Compound, Symmetry, Functional, Total magnetic moment per atom [μB/atom]
Cs₂SrSiS₄, "I-42m, No. 121", DFT (r2SCAN), 0.0